V2Ru3Ge2 (space group R3m, No. 160) / PBEsol / formation energy per atom: -0.35 eV atom⁻¹
gallium(III) nitride, (110)-oriented slab, about 8 Å thick / PBEsol+SOC / vacuum work function: 4.74 eV